First-principles data

r2SCAN-D4//ωB97X-D3(BJ) predicts that the gas-phase ion-pair formation e⁻ + Rh(acac)2 → Rh(acac)⁺ + acac⁻ + e⁻ (acac: acetylacetonato) (remark: not checked against measurements) has a thermochemical threshold energy at 0 K of 8.25 eV. ωB97M-V//ωB97X-D3(BJ) gives the gas-phase dissociative electron attachment e⁻ + HfCpCl2 → HfCl2⁻ + Cp (remark: not checked against measurements) a thermochemical threshold energy at 0 K of 3.29 eV. B2GP-PLYP-D3(BJ)//ωB97X-D3(BJ) gives the gas-phase EI fragmentation pathway SnF₂Br + e⁻ → SnFBr + F⁺ + 2e⁻ (remark: not checked against measurements) a thermochemical threshold energy at 0 K of 20.10 eV. PBE0-D3(BJ)//ωB97X-D3(BJ) gives the gas-phase dissociative electron attachment e⁻ + GaMe2(OAc) → GaMe(OAc) + CH3⁻ (remark: not checked against measurements) a thermochemical threshold energy at 0 K of 3.31 eV.